Computed values

Task: estimate the r2SCAN+rVV10 result for the reaction MoCl5 → MoCl4* + Cl* at a full inhibitor layer of (dimethylamino)trimethylsilane (bound by SiMe3(NMe2) + F* → C2H6N* + SiC3H9F; 2.5 per nm²) on amorphous HfO2 with a surface F density of 6.7 nm⁻² (lateral cell area: 1.19 nm²) (remark: one patch of a glass that a learned potential made; the slab has a lower form).
Answer: atoms-in-molecules (AIM) charge of the reacting Hf atom at the transition state 2.72 e, atoms-in-molecules (AIM) charge of the reacting O atom at the transition state -1.36 e, atoms-in-molecules (AIM) charge of the reacting Mo atom at the transition state 2.05 e and atoms-in-molecules (AIM) charge of the reacting Cl atom at the transition state -0.54 e